Simulation summary

TiCoCuNi (space group F-43m, no. 216), fixed TiCoCuAl cell | revTPSS | electronic density of states near the Fermi level (within about 0.2 eV): 1.093 states/eV per atom | Fermi-surface average of vF: 2.488 10⁵ m/s | spin polarization near the Fermi level: -15.41 % | maximum local spin moment: 1.301 μB